BaFe2Se4 (I4/m) was studied in HSE06 hybrid DFT, where its calculated smallest direct band-gap energy Eg,dir equals 2.25 eV.